Computed values

Compound	Space group	Case	Functional	Formation energy [eV]
RbK2BiSe3	P213	neutral Se vacancy, Se-rich	r²SCAN+rVV10	2.45
wurtz-stannite Ag2CdGeS4	-	neutral S vacancy, S-rich	HSE	1.93
Mn2FeCr3O8	R-3m, No. 166	neutral Cr vacancy, Cr-rich	r²SCAN+U	6.52
La3Pd5Si	Imma, No. 74	neutral Pd vacancy, Pd-rich	r²SCAN	1.63
Pb3CdNb2O9	Cm	neutral O vacancy, O-rich	r²SCAN	3.37
Pb4Zr3TiO12	I4mm	neutral O vacancy, O-rich	HSE	4.65
ScSbS3	Pnma, No. 62	neutral Sb vacancy, Sb-rich	r²SCAN+rVV10	2.91
Mn3Fe3Ga2	Pmmm, No. 47	neutral Fe vacancy, Fe-rich	r²SCAN	1.15
tetragonal strontium titanium trioxide	I4/mcm, No. 140	neutral Ti vacancy, Ti-rich	r²SCAN	14.23
Y2MnFeO6	P2_1/c, No. 14	neutral Mn vacancy, Mn-rich	r²SCAN+U	4.34
Li2Ag6Al	P42/mnm	neutral Li vacancy, Li-rich	r²SCAN	1.25
MnGaAl2	P4_2/mnm, No. 136	neutral Mn vacancy, Mn-rich	r²SCAN	2.16
MgZn4S5	Cmc2_1, No. 36	neutral S vacancy, S-rich	r²SCAN	4.05
Sr2VO3	P-3m1, No. 164	neutral O vacancy, O-rich	r²SCAN+U	6.56
Heusler Ni2VAl	-	neutral Ni vacancy, Ni-rich	r²SCAN	0.87
MnSn(BO3)2	R-3, No. 148	neutral O vacancy, O-rich	r²SCAN+U	5.61